Simulation summary

| Crystal | Space group | Case | Method | Remark | Result |
|---|---|---|---|---|---|
| Ca2TiVO6 | P4/mmm, #123 | - | r2SCAN | - | spin polarization near the Fermi level 99.69 % |
| Sr2TiRuO6 | P4/mmm | -2.25% biaxial strain in the (001) plane | PBEsol | doubtful | spin polarization near the Fermi level 23.24 %; largest on-site spin moment 0.406 Bohr magnetons |
| BaSrTiRuO6 | P4mm | -1.5% biaxial strain in the (110) plane | vdW-DF2 | doubtful | spin polarization near the Fermi level 10.13 %; largest on-site spin moment 0.279 Bohr magnetons |
| AgCuCoSn | F-43m, #216 | at 10 GPa | SCAN | doubtful | spin polarization near the Fermi level -4.48 %; largest on-site spin moment 1.635 Bohr magnetons |
| Fe4Co3 | R3, #146 | at 10 GPa | PBE | - | spin polarization near the Fermi level 18.79 % |
| Pb2SnRuO6 | P4/mmm, #123 | - | r2SCAN | - | spin polarization near the Fermi level -88.25 % |
| FeBr2 | - | sheet | PBE | - | spin polarization near the Fermi level -100 %; largest on-site spin moment 3.484 Bohr magnetons |
| Pb2BiVO6 | P4/mmm | at 6 GPa | rev-vdW-DF2 | not the ground state | spin polarization near the Fermi level 70.93 %; largest on-site spin moment 0.982 Bohr magnetons |
| PrCuO2 | R-3m, #166 | -1% uniaxial strain along [1-100] | PBE | - | spin polarization near the Fermi level 100 %; largest on-site spin moment 1.899 Bohr magnetons; uniaxial stress (tension positive) -0.848 GPa |
| AgRu3Si2 | P6/mmm, #191 | - | vdW-DF-cx | - | spin polarization near the Fermi level -8.69 %; largest on-site spin moment 0.472 Bohr magnetons |
| ScBiFe2O6 | R3, #146 | spins ferromagnetic | LDA | doubtful | spin polarization near the Fermi level -88.64 % |
| LaMn3Si2 | P6/mmm, #191 | - | PBEsol | - | spin polarization near the Fermi level -34.77 %; largest on-site spin moment 1.917 Bohr magnetons |
| SrMnSi2 | I4/mmm, #139 | at 2 GPa | SCAN | - | spin polarization near the Fermi level -18.03 %; largest on-site spin moment 2.629 Bohr magnetons |
| V4Co3Ni5Sn4 | P-43m, #215 | - | r2SCAN | - | spin polarization near the Fermi level 40.24 %; largest on-site spin moment 1.759 Bohr magnetons |
| ScMn5Sn2C2 | I4/mmm, #139 | +1.5% biaxial strain in the (110) plane | PBE | - | spin polarization near the Fermi level -34.36 %; largest on-site spin moment 2.814 Bohr magnetons; E_strain 2.537 meV atom⁻¹; average of the two in-plane principal stresses (tension taken as positive) 2.034 GPa |
| Mn6AlGaC2 | Fm-3m, #225 | - | PBE | - | spin polarization near the Fermi level -38.47 %; largest on-site spin moment 1.336 Bohr magnetons |